1. Rb3Lu(BO3)2 in P-3m1, No. 164: r²SCAN energy separation ΔE to the next valence band 0.18 eV
2. Na4PrEr3S8 in R-3m, No. 166: r²SCAN energy separation ΔE to the next valence band 0.00 eV
3. C5H12BrNO in P21/m, No. 11: r2SCAN+rVV10 energy separation ΔE to the next valence band 0.00 eV
4. BaReO4Cl in Pmn21: r²SCAN energy separation ΔE to the next valence band 0.10 eV
5. Sr2MgMoN4 in Pmmn: r²SCAN energy separation ΔE to the next valence band 0.00 eV
6. Ra2UO2(PO4)2 in C2/m, No. 12: r²SCAN energy separation ΔE to the next valence band 0.03 eV
7. lanthanum(III) molybdate in P-421m, No. 113: r²SCAN energy separation ΔE to the next valence band 0.00 eV
8. Rb2In2(Te4O10)(TeO3)2 in P-1, No. 2: r²SCAN energy separation ΔE to the next valence band 0.01 eV
9. PaBr4F in I4/m: r2SCAN+rVV10 energy separation ΔE to the next valence band 0.25 eV
10. LaCuSnS3 in Pnma, No. 62: r²SCAN energy separation ΔE to the next valence band 0.00 eV
11. BiPtSbO6 in P-31c: r²SCAN energy separation ΔE to the next valence band 0.23 eV
12. Ba3MgGe2O8 in P-3m1, No. 164: r²SCAN energy separation ΔE to the next valence band 0.02 eV
13. LiLuTeS in P3m1, No. 156: r2SCAN+rVV10 energy separation ΔE to the next valence band 0.00 eV
14. TbWO4Br in P-1, No. 2: r²SCAN energy separation ΔE to the next valence band 0.57 eV
15. CsZnGaAs2 in C2/m, No. 12: r2SCAN+rVV10 energy separation ΔE to the next valence band 0.09 eV
16. (C6H10N2)Br2 in P-1: r2SCAN+rVV10 energy separation ΔE to the next valence band 0.05 eV
17. PdGa2Br4Cl4 in C2/m, No. 12: r2SCAN+rVV10 energy separation ΔE to the next valence band 0.00 eV
18. Sn2SeI2 in R-3m: r2SCAN+rVV10 energy separation ΔE to the next valence band 1.68 eV
19. CIPSe in P-31c, No. 163: r2SCAN+rVV10 energy separation ΔE to the next valence band 0.00 eV
20. Ba4GeSi in R-3m, No. 166: r²SCAN energy separation ΔE to the next valence band 0.00 eV
21. germanium dioxide in I4/m, No. 87: r²SCAN energy separation ΔE to the next valence band 0.01 eV
22. CsNI in C2/m, No. 12: r2SCAN+rVV10 energy separation ΔE to the next valence band 0.00 eV
23. C16H14Cl2N2O2 in P-1, No. 2: r2SCAN+rVV10 energy separation ΔE to the next valence band 0.15 eV
24. TlHgVO5 in C2/c, No. 15: r²SCAN energy separation ΔE to the next valence band 0.25 eV
25. AgIn5Te4Se4 in P-42m: r2SCAN+rVV10 energy separation ΔE to the next valence band 0.00 eV
26. C22H32CdN12O10 in P-1: r2SCAN+rVV10 energy separation ΔE to the next valence band 0.00 eV
27. La5Si2BO13 in Pm: r²SCAN energy separation ΔE to the next valence band 0.06 eV
28. CsZnH3 in P21/c: r²SCAN energy separation ΔE to the next valence band 0.16 eV
29. Na6ZnBr6Cl2 in Fm-3m, No. 225: r2SCAN+rVV10 energy separation ΔE to the next valence band 0.00 eV
30. BaScNpO6 in P-31c, No. 163: r²SCAN energy separation ΔE to the next valence band 0.00 eV
31. NdSiBO5 in P31: r²SCAN energy separation ΔE to the next valence band 0.42 eV
32. TlLa(SeO3)2 in C2/c, No. 15: r²SCAN energy separation ΔE to the next valence band 0.00 eV